[r²SCAN's bands fitted to HSE06's (with spin-orbit coupling)] Cu2MgSnS4 (space group I-42m): band gap used in the calculation (HSE06 with spin-orbit coupling) = 1.47 eV